First-principles data

Co4V2SiGe3 [Amm2, No. 38]; DFT-r2SCAN; mean interatomic distance between germanium and its 5 nearest neighbouring atoms: 2.295 Å
Cs2PbGe2Te4 [C2/m, No. 12]; DFT-HSE06; mean interatomic distance between germanium and its 5 nearest neighbouring atoms: 2.929 Å